Task: estimate the DFT (r2SCAN) result for AlAu4Sr (Cmcm).
Answer: mean interband ε2 from 800 to 2500 nm 57

Q: What does DFT (r2SCAN) give for CaAg6Al4 (P-6m2)?
A: The volume is 18.6 Å³/atom.

Task: estimate the DFT (r2SCAN) result for Al3Co8Mn4Ge (R-3m).
Answer: formation energy -0.34 eV/atom

Q: What does r2SCAN+rVV10 give for C16H18N2O3S (P-1)?
A: The distance to the next valence band is 0.01 eV.